Computed values

crystal; space group; method; result
Gd16Si7O36(AsO4); P1; DFT (r2SCAN); density 6.81 g/cm³
tetragonal KLi3TiO4; No. 88; r²SCAN+rVV10; "density 2.74 g/cm³; atomisation energy per atom 5.02 eV per atom"